Ba4Nb6O13 (I4/mmm); r2SCAN meta-GGA; net magnetic moment μ: 0.00 Bohr magnetons per atom
Ho8Ga15Sb (P-6m2); HSE06 hybrid DFT (remark: 4f moments left out); net magnetic moment μ: 0.00 Bohr magnetons per atom
W35C37 (P3m1); r2SCAN meta-GGA; net magnetic moment μ: 0.00 Bohr magnetons per atom
CsSc4Ir2Sn2 (P4/mmm); r2SCAN meta-GGA; net magnetic moment μ: 0.00 Bohr magnetons per atom
Nb9Sn4C6 (R-3m); DFT (PBEsol); net magnetic moment μ: 0.00 Bohr magnetons per atom
rhombohedral zinc thioindate; r²SCAN+rVV10; net magnetic moment μ: 0.00 Bohr magnetons per atom
Sn4Se3S (R3m); HSE06 hybrid DFT; net magnetic moment μ: 0.00 Bohr magnetons per atom
Zr4C2SCl3 (P-3m1); r2SCAN meta-GGA; net magnetic moment μ: 0.00 Bohr magnetons per atom